First-principles data

1. Sn segregated at the Σ7 (321)[-111] symmetric tilt grain boundary in fcc Rh, solute on the Rh site 1.9 Å away from the interface plane, boundary area of 0.81 nm² per solute atom: DFT (r2SCAN) (remark: this method missed its lab check) segregation energy relative to a substitutional site in bulk Rh (negative = favorable segregation) -0.24 eV